Calculated properties

compound	symmetry	method	mean distance from the Be site to its 4 nearest neighbours [Å]
BeCdZnS$_{3}$	Cm, #8	DFT-r2SCAN	2.149
ordered BeZn$_{1.5}$Cd$_{0.5}$SeTe$_{2}$	C2, #5	DFT-r2SCAN	2.420
ordered BeCdSe$_{1.5}$Te$_{0.5}$	Pm, #6	DFT-r2SCAN	2.387
BeZn$_{2}$Ge$_{3}$As$_{6}$	C2, #5	DFT-r2SCAN	2.262